DFT results

crystal; space group; method; Θ_CW [K]
ZrMnAl5; P4/mmm; DFT-r2SCAN; 159